First-principles data

According to DFT-PBE, rhombohedral Bi1 In5 (R-3m) has an a of 5.199 Å, a lattice parameter c of 25.42 Å, a density of 6.554 g/cm³ and a mean distance to the closest neighbouring atom of 3.111 Å.
According to DFT (LDA), CuAu-ordered GaAlN2 (P-4m2) (-1.5% uniaxial strain along [001]) has a strain energy of 1.353 meV/atom.
At the SevenNet-0 (machine-learned potential) level, tetragonal Cr2 Tl1 (I4/mmm) (+1% axial strain in the [001] direction) shows a min. optical phonon freq. at Γ (imag. as negative) of 83.40 1/cm.
According to AM05, tetragonal Au3 Co3 Pd1 Zn1 (P4mm) (in the Co₃Pt₃PdZn lattice) has a mean density of states in a window of roughly ±0.2 eV centred on EF of 1.022 states/eV per atom, a spin polarisation of the electronic states near the Fermi level of -71.42 % and a largest atomic spin magnetic moment of 1.726 Bohr magnetons.
At the LAK level, hexagonal Pb6 S5 Se1 (P-6m2) shows a calculated min. direct gap of 1.879 eV.
At the MACE-MPA-0 (machine-learned potential) level, cubic perovskite cesium lead bromide (remark: without LO-TO splitting) shows a highest Γ-point phonon frequency of 80 1/cm.
According to DFT (r2SCAN), monoclinic Cu5 Pd1 Sn2 (Pm) (+0.5% axial strain in the [100] direction) has a maximum first-shell Cu–neighbour separation r_max of 2.961 Å and an average lateral strain of -0.166 %.
At the WC level, hexagonal Hf1 Mn1 Si1 (P6₃/mmc) (remark: doubtful; without LO-TO splitting) shows a highest Γ-point phonon frequency of 402 1/cm.